Compound & Space group & expt. & Method & Remark & Result \\
\hline
alpha-manganese(II) telluride & - & hole mass 0.25 m_e (hexagonal, in the basal plane), hole mass 1 m_e (hexagonal, along c, 80 K, p-type, low resistivity, infrared reflectance) & r2SCAN & - & m* of holes parallel to the (001) plane 0.22 mₑ; m*$_{h}$,∥c 0.67 mₑ \\
C18H18N2 & P-1 & - & r2SCAN+rVV10 & - & nearest-neighbour C–H distance 1.07 angstrom; C–C nearest-neighbor distance 1.21 angstrom; nearest-neighbour C–N distance 1.33 angstrom \\
intermetallic La$_{2}$YIr$_{9}$ & R-3m & - & r2SCAN & metallic, and in good metals electrons carry most of the heat & K/μ 3.80; longitudinal sound velocity v$_{L}$ 4.17 km s⁻¹; shear-wave speed c$_{s}$ 1.84 km s⁻¹; average acoustic velocity 2.08 km s⁻¹; Debye temperature T$_{D}$ 235 K; κ$_{ph}$,min 0.63 W/m-K \\
intermetallic Zr$_{4}$FeAu & P4/mcc & - & r2SCAN & - & C11 149 GPa; C12 124 GPa; C13 75.9 GPa; C33 149 GPa; C44 35.1 GPa; C66 30.9 GPa \\